Task: estimate the HSE06+D3 result for C13H6F3I2N (space group P212121, orthorhombic) (external pressure of 2 GPa).
Answer: electron band mass 3.20 m_0